Simulation summary

formula; symmetry; functional; remark; Y4S3O4–Lu4S3O4 mixing energy (Amm2 endmembers as reference) [meV atom⁻¹]
Y2Lu2S3O4; Amm2, no. 38; TM; doubtful: it includes the strain energy of another functional's geometry; -3.183